Computed values

a Be1 Hg4 S5(100) slab (I-4) was studied in DFT-r2SCAN, where its γ_surf equals 0.27 J/m^2.